Simulation summary

We ran r²SCAN on P substituting for Sc at the Σ3 (112)[1-10] symmetric tilt grain boundary in L12 Al3Sc (substituting for Sc 2.1 Å from the boundary plane, one solute atom per 1.64 nm²) (remark: not checked against measurements; the solute relaxes over 1 Å off that site) and found that its bulk-to-segregation-site energy difference for the solute, substitutional in bulk Al3Sc as reference (negative = exothermic segregation) is -0.50 eV.